Simulation summary

With r²SCAN, we obtain for Au$_{2}$In$_{2}$Sr in Pnma, orthorhombic a lowest antisite pair formation energy of 0.72 eV.